## otherwise H-covered diamond(110), reaction C2H4(g) → C2H4* (addition to dangling bonds; one C atom bonds to each site) at two top atoms that face each other across a trough (bare C and bare C), 1.07 nm² cell
r2SCAN+rVV10 results
C-C distance at the transition state (a bond that the reaction forms, shorter of two): 2.47 Å
C-C distance at the transition state (a bond that the reaction forms, longer of two): 2.50 Å
ν_i(TS), lower bound: 317 1/cm